First-principles data

When an O atom (bonded to 2 In and 2 Zn; 3.81 Å from the defect) at interstitial H (charge -1; as H on metal; nearest metals Zn at 1.6 Å, Zn at 1.9 Å, Zn at 2.1 Å, Zn at 2.3 Å and Zn at 3.0 Å) in amorphous InGaZnO_x (In/Ga/Zn molar ratio 2/1/3) is calculated with LAK on r2SCAN geometries (remark: such values missed their lab check; a learned potential made the glass; usually not the lowest form at this charge; the sign means little, as η is near 1), the electric quadrupole coupling constant C_Q of the O-17 nucleus is 1.44 MHz.

We ran r2SCAN-D4//ωB97X-D3(BJ) on the gas-phase dissociative electron attachment e⁻ + MoCp(allyl)(CO)2 → Mo(allyl)(CO)2⁻ + Cp (remark: not checked against measurements) and found that its thermodynamic energy threshold E$_{thr}$ at 0 K is 2.74 eV.

When a (0001) slab in vacuum with 6 cation layers cleaved from bulk wurtzite GaN (space group P6_3mc) ((2×2) surface cell, OH⁻ on the positive face and H⁺ on the negative face, 3 of each added per 35 Å²) is calculated with PBEsol on r2SCAN+rVV10 geometries (remark: not checked against measurements), the γ$_{surf}$ (mean of both faces, relative to the crystal and free H2O at 0 K) is 0.20 J m-2, the ΔE vs. bulk WZ (P63mc) + free H$_{2}$O at 0 K is 35.8 meV per cation and the H$_{2}$O adsorption energy per pair of charges placed on the faces, relative to the clean slab (negative if exothermic) is -4.223 eV.

We ran RPBE//r2SCAN+rVV10 on the reaction O-H* + GaMe3 → O-GaMe2* + CH4 (first ligand exchange) on hydroxylated monoclinic ZrO2(-111), with 2.3 terminal OH, 2.3 bridging OH and 2.3 H2O per nm² (1.33 nm² cell) (remark: r2SCAN+rVV10 missed its lab check on barriers) and found that its transition state energy with respect to the isolated reactants is 0.77 eV and its reverse activation barrier measured from the adsorbed final state is 1.94 eV.

When the Zn_Cu + O_i defect complex in Cu (space group Fm$\bar{3}$m) (108-atom host supercell) is calculated with r2SCAN meta-GGA (remark: not checked against measurements; only an order of magnitude, with no vibrational entropy), the equilibrium log₁₀[c$_{pair}$/(c$_{1}$ c$_{2}$)] in dilute solution at 100 °C (c$_{1}$ and c$_{2}$ for unpaired atoms, all concentrations per host atom) is 2.0 and the equilibrium log₁₀[c$_{pair}$/(c$_{1}$ c$_{2}$)] in dilute solution at 400 °C (c$_{1}$ and c$_{2}$ for unpaired atoms, all concentrations per host atom) is 1.8.

We ran DFT (PBEsol) on O at the Ru/TiN coincidence phase boundary, (0001) plane of Ru against the N-terminated (111) plane of TiN (one solute per 1.01 nm² of interface, lattice-matched at 16:13 surface cells with a 13.9° twist, mismatch strain of 0.3% and 0.3% taken up by TiN) (remark: not checked against measurements; an idealized interface, with no sites tried inside the TiN) and found that its segregation energy at the most stable site, relative to an interstitial site in bulk Ru (negative = favorable segregation) is -1.93 eV.

When O interstitial at the coincidence-site-lattice interface between tetragonal WSi$_{2}$(110) and N-terminated TiN(111) (one solute per 0.71 nm² of interface, lattice-matched at 4:9 surface cells with a 0.2° twist, mismatch strain of 1.2% and 0.4% taken up by TiN) is calculated with r2SCAN meta-GGA (remark: not checked against measurements; an idealized interface, with no sites tried inside the TiN), the free surface segregation energy, bulk WSi$_{2}$ interstitial site → WSi$_{2}$ fracture surface (negative when surface-bound) is -5.95 eV.

We ran r2SCAN-D4//ωB97X-D3(BJ) on the gas-phase dissociative electron attachment e⁻ + Nb(NtBu)F → Nb(NtBu) + F⁻ (remark: not checked against measurements) and found that its thermodynamic energy threshold E$_{thr}$ at 0 K is 2.71 eV.

We ran PBEsol on rescaled r2SCAN geometries (VASP) on nitrogen replacing carbon at the intrinsic stacking fault on the (111) plane in SiC (space group F$\bar{4}$3m) (charge state +1, relative to its bulk site on the lower-energy side of the polar fault) (remark: not checked against measurements; uncertain by about 0.01 eV from the potential step across the fault) and found that its site energy E$_{site}$ in hexagonal (ABA) stacking at a distance of 0.3 Å from the central plane of the fault in the anion-face direction is 0.181 eV, its relative energy of the site with local hexagonal stacking 2.2 Å from the fault midplane on the cation-face side is 0.044 eV and its relative energy of the site with local cubic stacking 4.7 Å from the fault midplane on the cation-face side is 0.007 eV.

We ran r2SCAN ΔSCF on r2SCAN+rVV10 geometries on an O atom (in CH3O3S; bonded to S) of reacted MeSO3H (split into CH3O3S (on Hf) and H (on O)) on hydroxylated m-HfO$_{2}$($\bar{1}$11) slab with 2.3 singly coordinated and 2.3 bridge-bonded OH groups per nm² of surface (adsorbate coverage of 0.76 per nm²) (remark: its lab check passed, but had no case like this; other products may be lower) and found that its O 1s core-level binding energy (CLBE, from the surface's pre-adsorption vacuum level, aligned to one measured peak) is 536.83 eV, its ΔBE(O 1s) vs. the substrate peak is 1.62 eV, its initial-state part of BE(O 1s) − BE(substrate O 1s) is 0.23 eV and its O 1s final-state shift vs. the substrate line is 1.39 eV.

When the gas-phase dissociative ionization e⁻ + SnF(OH) → Sn(OH)⁺ + F + 2 e⁻ is calculated with PBE0-D3(BJ)//ωB97X-D3(BJ) (remark: not checked against measurements), the thermodynamic energy threshold E$_{thr}$ at 0 K is 11.93 eV.

When the reaction OH(surface) + 1/2 Br2(g) → Br(surface) + 1/2 O2(g) + 1/2 H2(g) on a-InGaZnO$_{4}$ with surface OH (rearranged structure) after OH → Br exchange at 3.4 sites/nm² (cell area 1.16 nm²) is calculated with rev-vdW-DF2//r2SCAN+rVV10 (remark: not checked against measurements; a rebuilt layer, which a real surface needn't reach; one patch of a glass that a learned potential made), the mean ΔE$_{rxn}$ from zero up to this coverage is 1.22 eV.

When a RuAl(110)/FE-Hf$_{0.5}$Zr$_{0.5}$O$_{2}$(001) (Pca2_1)/RuAl(110) junction at zero bias (short circuit) (8 cation planes thick, ordered alloy, CsCl-type RuAl strained to fit the film, abrupt single-domain model, polarization counted from cubic fluorite, polarized from bottom to top, with one O vacancy in the outermost layer at the bottom interface, one per 79 Å², neutral cell, planes counted from the interface that the polarization points away from) is calculated with r2SCAN+rVV10 (remark: not checked against measurements), the out-of-plane polar cation–anion displacement δ$_{z}$ in cation plane 2 is 0.28 angstrom, the out-of-plane polar cation–anion displacement δ$_{z}$ in cation plane 3 is 0.29 angstrom, the out-of-plane polar cation–anion displacement δ$_{z}$ in cation plane 4 is 0.29 angstrom, the out-of-plane polar cation–anion displacement δ$_{z}$ in cation plane 5 is 0.30 angstrom, the out-of-plane polar cation–anion displacement δ$_{z}$ in cation plane 6 is 0.30 angstrom and the out-of-plane polar cation–anion displacement δ$_{z}$ in cation plane 7 is 0.31 angstrom.

When [TaO(OH)$_{3}$(H$_{2}$O)$_{2}$](aq) + NH$_{3}$(aq) = [TaO(NH$_{3}$)(OH)$_{3}$(H$_{2}$O)](aq) + H$_{2}$O is calculated with ωB97M-V/SMD//B3LYP-D4 with 12 explicit outer waters (remark: not checked against measurements, and ωB97M-V/SMD's mean absolute error on binding constants is 1.8 log units), the logarithmic equilibrium constant log K at 25 °C is 3.5 and the Δ$_{r}$G° at 25 °C is -19.9 kJ mol⁻¹.

When the reaction [C2H3O2]* + Mo(PhEt)2 → [C2H3O2]Mo(PhEt)* + PhEt (Mo(PhEt)2 = bis(ethylbenzene)molybdenum) at a full inhibitor layer of acetic acid (bound by AcOH + OH* → C2H3O2* + H2O; 3.4 per nm²), less one molecule per cell, on a-SiO$_{2}$ (4.1 OH/nm²) (supercell area of 1.45 nm²) is calculated with r2SCAN+rVV10 (remark: not checked against measurements; one patch of a glass that a learned potential made; the separated products may be too high; the slab has a lower form), the reaction energy to the fully separated products, referenced to the separated reactants is 1.55 eV.

We ran B2GP-PLYP-D3(BJ)//ωB97X-D3(BJ) on the gas-phase dissociation Si(NMe2)(OMe)3 → Si(OMe)3 + NMe2 (remark: not checked against measurements) and found that its dissociation energy at 0 K is 4.36 eV.

We ran transition-state theory on ωB97M-V//PBE0-D3(BJ) on the gas-phase reaction V(NEt2)4 → VH(NEt2)3 + EtN=CHMe (remark: not checked against measurements) and found that its log10 k$_{uni}$ (s⁻¹) in the high-pressure limit at 200 °C is -9.4, its log10 k$_{uni}$ (s⁻¹) in the high-pressure limit at 300 °C is -5.5 and its log10 k$_{uni}$ (s⁻¹) in the high-pressure limit at 400 °C is -2.7.

We ran DFT (PBEsol) on Gd–Ga co-doped polar o-phase ZrO$_{2}$ (Pca2_1) with Gd on 6.25% and Ga on 6.25% of cation sites, compensated by vacancies on 3.12% of O sites (unstressed, disorder represented by a single Zr$_{28}$Gd$_{2}$Ga$_{2}$O$_{62}$ quasirandom cell) and found that its mean static k value at fixed strain is 29.4, its static dielectric constant along the long a axis at fixed strain is 22.6, its ε$_{22}$(0), electronic plus ionic, at fixed strain is 27.2 and its clamped static relative permittivity along the polar axis c is 38.4.

When polar orthorhombic (Pca21) Hf$_{0.5}$Zr$_{0.5}$O$_{2}$ with Y on 12.5% of the cation sites and compensating vacancies on 3.12% of the O sites (biaxially strained (0%) (001) film, one Hf$_{14}$Zr$_{14}$Y$_{4}$O$_{62}$ special quasi-random supercell, monodomain state, direction 1 the long axis and direction 3 the polar axis, with P measured from fluorite) is calculated with DFT-LDA (remark: not checked against measurements), the e33 is -0.86 C/m², the e31 is 0.37 C/m², the e32 is -1.02 C/m², the e15 is 0.26 C/m² and the e24 is 0.85 C/m².

When the reaction Si-O + NH3 → Si-NH2 + H-O of one molecule with one Si-O bond in borophosphosilicate glass with a 3:2:14 molar ratio of boron to phosphorus to silicon (model composition Si$_{28}$B$_{6}$P$_{4}$O$_{75}$) (mean from a sample of 3 typical bonds) is calculated with rev-vdW-DF2 on r2SCAN+rVV10 geometries (remark: barely checked against measurements; the glass is a bond-switching model; probably about 0.2 eV too low, to judge by coupled cluster on molecules; at some sites a higher saddle may lie on the way; at some sites it includes the molecule's move from another atom, where it may react more easily), the energy barrier relative to the most stable pre-reaction complex at the bond is 2.17 eV.

We ran rev-vdW-DF2 on the band of the skeletal bend at C bonded to three C (2 modes per cell) at the reacting site after the step O-H* + Hf(MeCp)2Me(OMe) → O-Hf(MeCp)2(OMe)* + CH4 on hydroxylated α-Al$_{2}$O$_{3}$(0001) with a bridging OH density of 15.3 nm⁻² (simulation cell of 1.4 nm²) (remark: not checked against measurements; the product may have lower forms) and found that its IR intensity per cell with the field normal to the surface is 8.1 km/mol.

We ran HSE06//r2SCAN+rVV10 on the removal of one surface atom as MgBr2(g) on originally bare MgO(100) in which 0.7 O per nm² were replaced by 2 Br apiece (cell area 1.41 nm²) (remark: not checked against measurements; an upper bound) and found that its lowest removal energy found among the sites, with any ligands supplied by the surface is 4.98 eV.

We ran RPBE-D3//r2SCAN+rVV10 on HI on the bare (101) surface of anatase TiO$_{2}$ (molecular adsorption, coverage 0.86 nm⁻²) (remark: not checked against measurements; at best metastable, as a reacted form is lower in r2SCAN+rVV10) and found that its adsorption energy (negative if bound) is -0.43 eV.

When Al(acac) adsorbed on Al/Co-terminated CoAl(110) (acac: acetylacetonate) is calculated with rev-vdW-DF2, the Bader charge on the adsorbate (net) is 0.94 e, the Δφ on adsorption at 0.91 nm² per adsorbate is -1.58 eV and the highest unscaled harmonic adsorbate frequency ω$_{max}$ is 3119 cm⁻¹.

When the CCl$_{2}$Br⁻ + Br dissociation channel of isolated CCl$_{2}$Br$_{2}$⁻ is calculated with ωB97M-V//ωB97X-D3(BJ) (remark: not checked against measurements), the 0 K dissociation energy is 1.53 eV.

We ran r2SCAN meta-GGA on Ga-doped Σ9 (221)[1$\bar{1}$0] symmetric tilt grain boundary of fcc Al (one Al atom replaced by solute per 0.96 nm² of GB, 1.8 Å from the boundary plane) (remark: this method missed its lab check) and found that its impurity segregation energy with respect to the substitutional position in bulk Al (negative = attractive) is -0.09 eV.

When the 13 O atoms (those within 4 Å of the defect) at an O vacancy (charge 0; the missing O was bonded to 2 In and 1 Ga; nearest metals Ga at 1.6 Å, In at 1.9 Å, In at 2.4 Å, Ga at 3.0 Å and Ga at 3.4 Å) in amorphous indium-gallium oxide (1:2 In:Ga) is calculated with r2SCAN meta-GGA (remark: not checked against measurements; a learned potential made the glass), the average initial-state O 1s core-level binding energy shift relative to the same atoms in the defect-free structure is -0.08 eV.

We ran harmonic transition-state theory on RPBE//rev-vdW-DF2 on SiF$_{3}$CH$_{3}$(a) → SiF$_{2}$CH$_{3}$(a) + F(a) on the Si-terminated (10$\bar{1}$2) face of TaSi$_{2}$ and found that its log10 of the rate constant of the forward reaction in s⁻¹ at 200 °C is 0.0, its log10 of the rate constant of the forward reaction in s⁻¹ at 300 °C is 2.1, its log10 of the rate constant of the forward reaction in s⁻¹ at 400 °C is 3.5, its log10 of the backward rate constant in site⁻¹ s⁻¹ at 300 °C and unit coverages is 4.3 and its log10 of the reactive sticking coefficient at 300 °C is -14.4.

We ran HSE06 hybrid DFT on a phosphorus-for-fluorine substitution (P$_\text{F}$) in fluorite CaF$_{2}$ and found that its lowest stable defect charge state is -2 e.

We ran HSE06 hybrid DFT on an oxygen-for-nitrogen substitution (O$_\text{N}$) in beta-Si$_{3}$N$_{4}$ (S = 1/2 center of charge -2 and roughly C1 symmetry, on the N site coordinated by 3 Si at 1.74 Å on average) (remark: this charge is never the stable one) and found that its net unpaired spin on all nitrogen atoms combined is 0.26 electrons, its net unpaired spin on all oxygen atoms combined is 0.05 electrons and its net unpaired spin on all silicon atoms combined is 0.68 electrons.

We ran RPBE on A15 Mo$_{3}$Si (remark: not checked against measurements) and found that its squared intraband plasma frequency in energy units, ħ²ω_p² is 31.0 eV².

We ran r2SCAN meta-GGA on a Zn atom (bonded to 4 O; 2.06 Å from the defect) at an O vacancy holding one H (charge +1; as H on metal; the missing O was bonded to 4 Zn; nearest metals Zn at 2.1 Å, Zn at 2.3 Å, Zn at 2.4 Å, Zn at 2.6 Å and Zn at 3.3 Å) in amorphous InGaZnO_x (In/Ga/Zn molar ratio 1/1/4) (remark: such values missed their lab check; a learned potential made the glass; includes a lasting rearrangement of the glass) and found that its ⁶⁷Zn NMR quadrupolar coupling parameter C_Q is 21.4 MHz and its asymmetry parameter η of the electric field gradient tensor is 0.82.